monoclinic ZrO2 in P21/c, F on O's site next to Nb on Zr's site, charge +1, spin 1/2, on the O site with 3 Zr at a mean 2.09 Å, about C1 symmetry, nucleus: Zr with 7 O at 2.05 to 2.31 Å, 3.5 Å from the atom with the most spin by hybrid DFT (HSE06) (remark: hardly checked against measurements for such a metal; the isotropic part lacks core polarization) → anisotropic component (A∥ − A_iso)/2 of the ⁹¹Zr hyperfine tensor -0.39 MHz
HfZrO4 in Pc, Y on Hf's site next to interstitial H, polar orthorhombic phase, Hf and Zr in alternate (001) planes, charge -1, spin 1/2, about C1 symmetry, nucleus: Zr with 7 O at 2.10 to 2.30 Å and 1 H at 2.57 Å, with the most spin by DD-PBE0 on HSE06 geometries (remark: hardly checked against measurements for such a metal; this charge is never the stable one; the orbital term is left out, and may be large; the isotropic part lacks core polarization) → anisotropic component (A∥ − A_iso)/2 of the ⁹¹Zr hyperfine tensor -17.0 MHz
zircon-type O4SiZr, pair made of Y on the Zr site and Al on the Si site, charge -1, spin 1/2, about Cs symmetry, nucleus: Zr with 8 O at 2.11 to 2.28 Å, 2.28 Å from the atom with the most spin by DD-PBE0 on HSE06 geometries (remark: the isotropic part lacks core polarization) → anisotropic component (A∥ − A_iso)/2 of the ⁹¹Zr hyperfine tensor 0.40 MHz